gas-phase proton-transfer reaction Hf(OH)2Cl2 + H2O → Hf(OH)3Cl + HCl
functional: transition-state theory with Eckart tunneling on r²SCAN-D4//ωB97X-D3(BJ)
remark: the same calculation in ωB97M-V missed its lab check on rates
log10 of the rate constant in cm³ molecule⁻¹ s⁻¹ (100 °C, high-pressure limit): -15.3
log10 of the rate constant in cm³ molecule⁻¹ s⁻¹ (200 °C, high-pressure limit): -14.8
log10 of the rate constant in cm³ molecule⁻¹ s⁻¹ (300 °C, high-pressure limit): -14.5
log10 of the rate constant in cm³ molecule⁻¹ s⁻¹ (400 °C, high-pressure limit): -14.2

bare (111)-oriented Ir, band of the rock of CH3 bonded to Ga (the 2nd highest in wavenumber of 3 such; 2 modes per cell) at the reacting site after the step GaMe3 → GaMe2* + Me*, 1.0 nm² cell
functional: rev-vdW-DF2
remark: not checked against measurements; the product may have lower forms
infrared intensity (per cell, field normal to the surface): 0.1 km/mol

Sc-doped Σ19 (116)[1-10] symmetric tilt grain boundary in bcc Mo, most stable site, one solute atom per 0.61 nm²
functional: r²SCAN
shortest Sc-Mo distance from the solute: 2.73 Å
Bader charge of the Sc solute: 1.54 e
Voronoi volume of the Sc solute: 20.8 Å³

Ge (germanium) (#227), substitutional Au on the Ge site at the Lomer dislocation core, Burgers vector 1/2⟨110⟩, line along ⟨110⟩, glide plane (001), core structure: 5/7 ring, one defect per 16.1 Å of line
functional: r²SCAN
remark: this method missed its lab check in Si; may be much too strong, as the cell's other dislocations add to the shear; the crystal between the cell's cores is strongly sheared
binding energy to the dislocation (positive if they attract, charge -1): 1.01 eV

the aqueous cleavage of the Si-O bond of SiF3-OSiF3 (a cluster model of SiO2) by HF2⁻, 3 further explicit waters, etchant at 1 mol/L, associative path
functional: ωB97M-V/SMD//B3LYP-D4
remark: this method missed its lab check
Gibbs energy of the first intermediate relative to the separated reactants (adduct, 25 °C): -39.5 kJ/mol
Gibbs energy of the second transition state relative to the separated reactants (Si-F forms and H transfer, 25 °C): -33.5 kJ/mol
Gibbs energy of the second intermediate relative to the separated reactants (adduct, 25 °C): -61.0 kJ/mol
Gibbs energy of the third transition state relative to the separated reactants (Si-O breaks and H transfer, 25 °C): -47.8 kJ/mol
Gibbs energy of the product complex relative to the separated reactants (25 °C): -72.9 kJ/mol

amorphous gallium zinc oxide with an atomic Ga:Zn ratio of 2:1, Zn atom (bonded to 4 O at 1.94 to 2.10 Å), defect-free, quenched sample 6
functional: r²SCAN with semicore states
remark: such values missed their lab check; a learned potential made the glass
quadrupole coupling C_Q of ⁶⁷Zn: 21.3 MHz

ZrSi2 (zirconium disilicide) (#63), Li diffusing by the vacancy mechanism, on Si's site, paired with a vacancy of Si, axes c < a < b
functional: r²SCAN
remark: this method missed its lab check
activation energy of diffusion at a fixed vacancy concentration: 1.44 eV

bare (110)-oriented W, band of the antisymmetric C-H stretch of CH3 bonded to C (2 modes per cell) at the reacting site after the step EtSH → SEt* + H* (EtSH dissociates at a bond to H), 1.1 nm² cell
functional: rev-vdW-DF2
remark: such values missed their lab check in r2SCAN+rVV10; the product may have lower forms
harmonic wavenumber (intensity-weighted mean): 3004 cm-1

RhSi (rhodium silicide) (#62), Ca diffusing by the vacancy mechanism, on Si's site, paired with a vacancy of Si, axes b < a < c
functional: optB86b-vdW on r²SCAN geometries
remark: the same calculation in r2SCAN missed its lab check; an upper bound
activation energy of diffusion at a fixed vacancy concentration: 0.73 eV

P substituting for Ni at the (111) twin boundary in MnP-type NiSi, 0.88 solute atoms per nm²
functional: r²SCAN
remark: not checked against measurements
segregation energy from the same sort of site in bulk NiSi (negative if bound) (most stable site): -1.47 eV

2H-phase MoSe2 (P63/mmc) with 4.17% Re-for-Mo substitution (dopant concentration 6.7×10²⁰ cm⁻³), bulk layered crystal, periodic array of neutral dopants, at the undoped r2SCAN+rVV10 lattice, no spin-orbit coupling
functional: TASK on r²SCAN+rVV10 geometries
remark: not checked against measurements
dopant scattering potential for electrons (rms matrix element times cell volume, between states 0.63 Å⁻¹ apart and 0.01 eV from the band edge): 22 eV Å³

reaction HI* → H* + I* on Ru(0001) precovered with 1.9 (EtCp) per nm², 1.59 nm² cell
functional: optB88-vdW//rev-vdW-DF2
remark: the same calculation in rev-vdW-DF2 missed its lab check on clean surfaces' barriers; any barrier to entering the layer is left out
energy of the transition state relative to the gas-phase reactant: -0.52 eV

GaN (gallium(III) nitride) (#186), sulfur on the nitrogen site at the undissociated basal-plane screw dislocation, Burgers vector 1/3⟨11-20⟩, line along ⟨11-20⟩, core structure: shuffle set, in the middle of a six-membered ring, one defect per 12.7 Å of line
functional: r²SCAN
distance from S to its nearest atom (in the bulk, charge +1): 2.25 Å
Löwdin charge of S (in the bulk, charge +1): -0.09 e

Si (silicon) (#227), 90° Shockley partial dislocation with an Zr interstitial, Burgers vector 1/6⟨112⟩, line along ⟨110⟩, glide plane (111), core structure: glide set, with the single-period reconstruction, one defect per 15.4 Å of line
functional: r²SCAN
remark: this method missed its lab check; the clean core has a lower form, which was corrected for
binding energy to the dislocation (positive if they attract, Fermi level 0.08 eV above the valence band): 1.31 eV
binding energy to the dislocation (positive if they attract, Fermi level 0.59 eV above the valence band): 1.48 eV

zinc-blende GaSb (F-43m), Sb on Ga's site, in its lowest form at each charge
functional: r²SCAN
remark: not checked against measurements
transition level above valence band (+1/0): 0.41 eV
pressure coefficient of the transition level's height above the valence band (+1/0): 18 meV/GPa
pressure coefficient of the transition level's depth below the conduction band (+1/0): 123 meV/GPa

the aqueous equilibrium [As(C6H4O2)(OH)] ⇌ [AsO(C6H4O2)]⁻ + H⁺, ligand, in any protonation state: catecholate
functional: ωB97M-V/SMD//B3LYP-D4 with 12 explicit outer waters plus a DLPNO-CCSD(T) correction found without them
remark: the same calculation in ωB97M-V/SMD missed its lab check; the method's mean absolute error on like measurements is 1.9 log units
pKa at 25 °C: 5.1